DFT results

r²SCAN+rVV10 predicts that Al(111) with Ti in a quarter of its top layer (remark: the added element's arrangement is assumed) has a Ti d-band center relative to E$_{F}$, topmost layer of 1.06 eV.